Calculated properties

Within r2SCAN+rVV10, LiMgPdSn-type TiFeCoAl is found to have a G of 152 GPa and a modulus of elasticity in tension of 368 GPa.
Zr$_6$CoBi$_2$ [P-62m, No. 189] was studied in r2SCAN meta-GGA, where its density equals 8.57 g/cm³, its formation energy ΔE$_{cp}$ relative to the most competing phases equals -42 meV per atom, its cohesive energy E$_c$ equals 5.22 eV atom⁻¹ and its DOS at the Fermi level equals 0.66 per eV per atom.
Within r2SCAN meta-GGA, the (10-1) surface of Ca2Cu7Al3 [P2/m] is found to have a specific surface energy of 1.23 J/m^2.
Within r2SCAN+rVV10, harmonic, Li$_3$Tb$_5$Te$_8$ [R-3m, No. 166] is found to have a lowest cell-doubling phonon frequency (r2SCAN, negative if imaginary) of 36 1/cm, a r2SCAN frequency of the highest-lying Γ phonon before the LO-TO correction of 208 1/cm, a lowest zone-center optical phonon frequency from r2SCAN (imaginary modes shown as negative) of 48 1/cm, an avg. phonon freq. (DFT, r2SCAN) of 113 1/cm, a r2SCAN zero-point vibrational energy of 21.1 meV per atom and a ratio of upper to lower edge energy of the lowest-energy phonon gap with the r2SCAN meta-GGA (taken as 1 if gapless) of 1.
Zn2GeSiN4 [Pmn21] was studied in r2SCAN, from the elastic constants, where its longitudinal elastic wave velocity of the polycrystalline aggregate equals 7.93 km/s, its v$_t$ (polycrystal) equals 4.48 km/s and its elastic Debye temperature equals 668 K.
Y$_3$Bi$_2$Te [Immm, No. 71] (wavelength: 1550, thickness: 10) was studied in r2SCAN, from the optical spectrum, where its free-carrier plasma frequency ω$_p$ equals 3.76 eV.
Pr$_3$GaGe$_3$ [Imm2, No. 44] was studied in r2SCAN meta-GGA, where its formation enthalpy equals -0.87 eV atom⁻¹.
Within r2SCAN meta-GGA, Y$_3$Mg$_2$Os [Cmmm, No. 65] is found to have a net spin moment of 0.00 μB per atom.